Calculated properties

| compound | space group | system | method | remark | result |
|---|---|---|---|---|---|
| GeSiO4 | C2 | +3% uniaxial strain along [001] | PBEsol | doubtful | hole conductivity effective mass (directional harmonic mean) 3.626 mₑ |
| beta-trisilicon tetranitride | - | - | GLLB-SC | - | hole conductivity effective mass (directional harmonic mean) 1.074 mₑ |
| Li4ZrTiSi2O10 | P4mm | -1.2% biaxial strain in the (001) plane | LAK | - | hole conductivity effective mass (directional harmonic mean) 1.641 mₑ; E_strained − E_unstrained 2.323 meV/atom; average in-plane stress (tensile positive) -2.757 GPa |
| lithium bismuth hafnium oxide LiBiHf2O6 | R3 | - | PBEsol | - | hole conductivity effective mass (directional harmonic mean) 2.241 mₑ |
| cubic strontium zirconium oxide | Pm-3m | at 2.5 GPa | LDA | doubtful | hole conductivity effective mass (directional harmonic mean) 1.189 mₑ |
| yttrium scandium indium nitride YSc2In2N5 | Immm | -2% biaxial strain in the (100) plane | PBE | - | hole conductivity effective mass (directional harmonic mean) 0.582 mₑ |
| YAlBN3 | P3m1 | - | PBEsol | - | hole conductivity effective mass (directional harmonic mean) 0.886 mₑ |
| sodium gallium selenide NaGaSe2 | I4/mcm | - | PBEsol | - | hole conductivity effective mass (directional harmonic mean) 0.583 mₑ; arithmetic mean of the Voigt and Reuss shear moduli 14.94 GPa; isotropic Young's modulus in the Voigt–Reuss–Hill (VRH) scheme 38.71 GPa; second-order elastic constant C11 41.25 GPa; second-order elastic constant C12 30.03 GPa |